Simulation summary

clean Cu(111), surface Cu atom (bonded to 9 Cu, and to Zn of the adsorbate; level with the adsorbate-free surface's top heavy atom; one of 3 alike) beside the adsorbed product of the step ZnEt* → Zn* + Et* (earlier: ZnEt2 dissociates at its bond to Et), coverage 1.14 per nm² by r2SCAN ΔSCF on r2SCAN+rVV10 geometries (remark: its lab check passed, but had no case like this; the product may have lower forms) => core-level Cu 2p3/2 binding energy (from the Fermi level, calibrated to one measured line) 932.83 eV, core-level Cu 2p3/2 binding-energy shift (relative to the substrate's own line) 0.03 eV, initial-state part of the Cu 2p3/2 shift (relative to the substrate's own line) -0.02 eV, final-state (screening) part of the Cu 2p3/2 shift (relative to the substrate's own line) 0.05 eV
bare Cu2O(111), surface Cu atom (bonded to O, and to C of the adsorbate; 0.7 Å below the adsorbate-free surface's top heavy atom) beside reacted SiMe3Cl (split into C3H9Si (on Cu and O) and Cl (on Cu)), coverage 0.81 per nm² by PBEsol ΔSCF on r2SCAN+rVV10 geometries (remark: its lab check passed, but had no case like this; another termination may be more stable; the surface is metastable, as it has a lower form; includes a rearrangement of the slab; its calibration, in a metal, may not carry over; other products may be lower; less sure for a transition metal in a compound) => core-level Cu 2p3/2 binding energy (from the vacuum level of the adsorbate-free surface, calibrated to one measured line) 937.75 eV